formula, space group, method, energy relative to the C2 phase [meV atom⁻¹]
SiO2, I4_1/amd, BLYP+D4, 104.5